First-principles data

Crystal  System  Theory  Highest harmonic wavenumber of the guest with the sheet frozen [cm⁻¹]  Frozen-sheet ν̃_harm of the 2nd highest guest mode [cm⁻¹]  Fixed-sheet ν̃_harm of the 3rd highest guest mode [cm⁻¹]
one N atom on free-standing graphene with a 21.8° tilt boundary of pentagons and heptagons  where it lands  r2SCAN+rVV10  1027  729  375
one Si atom on free-standing monolayer h-BN with a vacancy cluster of one B and its three nearest neighbours  in the landing configuration  r2SCAN+rVV10  370  357  124